formula, symmetry, system, theory, remark, result, expt.
orthorhombic YGe₃, "Cmcm, orthorhombic", -, PBEsol, -, formation enthalpy -0.54 eV atom⁻¹, -
hexagonal Ti₆O₉(BO₃)N, "P6̄, hexagonal", -, r2SCAN, without LO-TO splitting, highest Γ-point phonon frequency 1327 cm^-1, -
tetragonal Hf₂ZnGe₂As₂ (112), "P4̄m2, tetragonal", -, r2SCAN, -, work function Φ 4.31 eV, -
cubic Ta₅Co₂₄, "I4̄3m, cubic", -, r2SCAN, -, formation enthalpy -0.03 eV atom⁻¹, -
TlIn3Te5, R32, -, r2SCAN+rVV10, -, formation enthalpy -0.44 eV atom⁻¹, -
DyFeB4, P2/m, -, r2SCAN, -, B0 205 GPa, -
trigonal ordered LiIn₁.₇₅Al₀.₂₅GeSb, "P3m1, trigonal", -, r2SCAN+rVV10, -, crystal density 5.30 g/cc; energy relative to competing phases 44 meV per atom; cohesive energy (E_coh) 3.04 eV atom⁻¹, -
tetragonal Hf₃Al₇Si₂, "I4̄m2, tetragonal", -, r2SCAN, -, magnetic moment per atom 0.00 μB/atom, -
orthorhombic Ba₄PbBi₅, "Pmmm, orthorhombic", -, r2SCAN+rVV10, -, shear elastic modulus 19 GPa; modulus of elasticity in tension 48 GPa, -
rhombohedral Li₅SrMgBi₂Sb, "R3m, rhombohedral", "temperature: 600, bands: hse06, carriers: electrons, doping: 19", "AMSET without the carriers' screening of phonons (r2SCAN's bands fitted to HSE06's, with spin-orbit coupling)", -, "thermoelectric power from AMSET for 10¹⁹ electrons/cm³ at 600 K -440 uV/K; maximum n-type power factor at 600 K (AMSET) 25.1 μW/(cm K²); peak n-type thermoelectric power factor S²σ at 600 K along the most favorable axis, from AMSET 36.2 μW/(cm K²); best-to-worst-axis S²σ ratio at 600 K from AMSET, at the electron concentration that maximizes the best-axis S²σ 12.4; zT_max (n-type, 600 K, assumed κ_lat) 0.96", -
orthorhombic Ca₂Au₅Zn₅ (013), "Pmmm, orthorhombic", -, r2SCAN, -, surface energy per unit area 0.93 J/m^2, -
hexagonal PaB₁₂ (213̄0), "P6₃/mmc, hexagonal", -, r2SCAN, -, work function Φ 4.19 eV, -
orthorhombic AlGe₂, "Pmma, orthorhombic", -, r2SCAN, -, B0 74 GPa, -
rhombohedral HfTaCoNiSi₂, "R3m, rhombohedral", -, r2SCAN, -, calculated energy gap 1.22 eV, -
tetragonal ordered Mg₀.₂₅Cd₀.₂₅Zn₀.₅Se, "I4̄2m, tetragonal", -, r2SCAN+rVV10, -, shear elastic modulus 21 GPa; modulus of elasticity in tension 56 GPa, -
tetragonal CsCuO, "I4₁/amd, tetragonal", -, r2SCAN, -, crystal density 4.35 g/cc; energy relative to competing phases 108 meV per atom; cohesive energy (E_coh) 3.44 eV atom⁻¹, -
tetragonal K₂TaSbO₆, "P4/mmm, tetragonal", -, HSE06, -, magnetic moment per atom 0.00 μB/atom, -
orthorhombic B₄O₃N₂, "Fmm2, orthorhombic", -, r2SCAN+rVV10, -, calculated energy gap 4.47 eV, -
rock-salt lanthanum mononitride, -, -, r2SCAN, -, formation enthalpy -1.52 eV atom⁻¹, formation enthalpy = -71.5 kcal/mol (298 K)
tetragonal In₅Al₄P₉, "I4̄m2, tetragonal", -, r2SCAN+rVV10, -, magnetic moment per atom 0.00 μB/atom, -
Ca3WO6, P21/c, -, HSE06, -, calculated minimum direct energy gap 4.98 eV; crystal density 5.17 g/cc; energy relative to competing phases 21 meV per atom, -
Pt6AsS11, P2/m, -, r2SCAN, -, formation enthalpy -0.41 eV atom⁻¹, -
TiB2O5, P21/c, -, "a learned potential, on a structure that the potential relaxed and DFT didn't", -, "volume after relaxation with a machine-learning interatomic potential instead of DFT 7.80 Å3/atom; energy of formation ΔEf from a machine-learned interatomic potential at the geometry optimized with that potential rather than DFT -2.811 eV atom⁻¹; MLP-predicted formation energy with respect to competing phases for a structure relaxed by the MLP only, without DFT 93 meV per atom", -
tetragonal BaPd₂Al₂, "P4/nmm, tetragonal", -, r2SCAN, -, "plasma frequency anisotropy ωp,mid/ωp,max along the principal axes 1; solar absorptivity of a planar surface 30 %; daylight transmittance at a film thickness of 10 nm 40 %; plasmonic quality factor −ε1/ε2 at 633 nm 1.02; reflectance (633 nm) 69 %; reflectance difference between polarizations at 633 nm 12 points", -